Within r2SCAN meta-GGA, Ca2MgPd2 in C2/m is found to have a formation energy from the elements of -0.46 eV atom⁻¹.

Within r2SCAN meta-GGA, PdAu in P-6m2 is found to have a formation energy from the elements of -0.05 eV atom⁻¹.

AsSeCl in P21/c was studied in r²SCAN+D4, where its formation energy from the elements equals -0.45 eV atom⁻¹.

BaS2 in C2/c was studied in r2SCAN meta-GGA, where its formation energy from the elements equals -1.67 eV atom⁻¹.

Within GGA-PBE, Cu2ZnAl in Fm-3m is found to have a formation energy from the elements of -0.15 eV atom⁻¹.

Ag28O9 in P-42m was studied in r2SCAN meta-GGA, where its formation energy from the elements equals -0.09 eV atom⁻¹.

Within r2SCAN meta-GGA, CoBeAl in I4mm is found to have a formation energy from the elements of -0.32 eV atom⁻¹.

Within HSE06+D3, α-titanium nitride bromide in Pmmn is found to have a formation energy from the elements of -1.53 eV atom⁻¹.

Within GGA-PBEsol, Th4Pt2Cd3 in Cmmm is found to have a formation energy from the elements of -0.49 eV atom⁻¹.

Tl2Nb3S6 in R32 was studied in r²SCAN+rVV10, where its formation energy from the elements equals -1.16 eV atom⁻¹.

LiSi8 in P-6m2 was studied in r2SCAN meta-GGA, where its formation energy from the elements equals 0.07 eV atom⁻¹.

Within r²SCAN+rVV10, copper(I) tetracyanoborate in P-43m is found to have a formation energy from the elements of 0.22 eV atom⁻¹.